Simulation summary

With r2SCAN, we obtain for the point defect Sc_La in LaMnF5 (No. 15) (1 out of 4) (remark: not the ground state) a net spin moment of the cell of 20 μB and a largest spin moment on one atom of 4.408 μB.
With r2SCAN, we obtain for the point defect O_N in Zr2InN (No. 11) (1 out of 8) a density of states within about 0.4 eV of the Fermi level of 0.519 states/eV per atom.
With HISS, we obtain for Na3LaCl6 (No. 148) a calculated band gap of 7.40 eV.
Calculations on a (11-20)-oriented KMg2Cd2As3 surface (No. 166) (4.4 Å thick layer) with r2SCAN yield a surface energy of 0.49 J/m2.
Calculations on the point defect V_Cd^{×} (site 1 of 4) in Cd4ZnS4Te (No. 8) (30-atom supercell) with AK13 (remark: doubtful) yield a calculated widest gap near the Fermi level of 2.041 eV.
Calculations on a (110)-oriented TaPt surface (No. 129) (9.4 Å thick layer) with SCAN+rVV10 yield a density of states within about 0.2 eV of the Fermi level of 0.729 states/eV per atom.
With vdW-DF-C09, we obtain for FePd3Cu (No. 63) a magnetic moment of 0.79 μB/atom.
Calculations on In2Al2PAs3 (No. 156) with PET-OMAD-S (machine-learned potential) yield a formation energy of -0.30 eV/atom.
Calculations on the point defect Au_Cu in Sc3Cu3SiGe2 (No. 157) (1 out of 9) with PET-OMAD-S (machine-learned potential) yield a substitution energy of -0.29 eV.
With TM, we obtain for a (110)-oriented LaPtAs surface (No. 109) (4.5 Å thick layer) a work function of 3.43 eV.
With mBEEF, we obtain for Sr3CaMgIn3 (No. 160) (remark: doubtful: it includes the strain energy of another functional's geometry) a formation energy of -0.40 eV/atom.
Calculations on a (110)-oriented CoNiCu3Al5 surface (No. 99) (8.2 Å thick layer) with HSE06 (remark: doubtful: it includes the strain energy of another functional's geometry) yield a surface energy of 1.37 J/m2.
Calculations on AgCu2Al (No. 59) with r2SCAN-L yield a density of states within about 0.2 eV of the Fermi level of 0.330 states/eV per atom.
Calculations on the point defect Y_In in InS (No. 58) (1 out of 16) with SOGGA11 (remark: doubtful: it includes the strain energy of another functional's geometry) yield a substitution energy of -3.07 eV.
With PBEsol, we obtain for Cr substituting for Pt in a sheet of MnPt3O8 (1 in 9) a net spin moment of the cell of 11 μB and a largest spin moment on one atom of 2.606 μB.
With rev-vdW-DF2, we obtain for Ti substituting for Zr in CaZrP2 (R-3m) (1 in 7) a density of states within about 0.4 eV of the Fermi level of 0.186 states/eV per atom.